## intermetallic LiCu₃ [Pm-3m, No. 221]
HSEsol results
remark: without LO-TO splitting
highest zone-center phonon frequency: 412 cm⁻¹

## BeCd₃SeTe₃ [P3m1, No. 156]
PBEsol results
remark: without LO-TO splitting
highest zone-center phonon frequency: 454 cm⁻¹

## α-PbBiVO₅, -0.5% uniaxial strain along [001]
PBEsol results
remark: without LO-TO splitting
highest zone-center phonon frequency: 853 cm⁻¹

## NbPtCu4 [F-43m], +1.6% biaxial strain in the (110) plane
PBEsol results
remark: without LO-TO splitting
highest zone-center phonon frequency: 376 cm⁻¹

## potassium sodium magnesium arsenide KNaMg₂As₂ [P4mm, No. 99]
r²SCAN results
remark: without LO-TO splitting
highest zone-center phonon frequency: 306 cm⁻¹

## thortveitite (Sc2Si2O7) [C2/m]
PBEsol results
remark: without LO-TO splitting
highest zone-center phonon frequency: 1136 cm⁻¹

## WRh2Al [P4/mmm]
r²SCAN results
remark: without LO-TO splitting
highest zone-center phonon frequency: 348 cm⁻¹

## BaBiO₂I [I4mm, No. 107]
PBEsol results
remark: without LO-TO splitting
highest zone-center phonon frequency: 392 cm⁻¹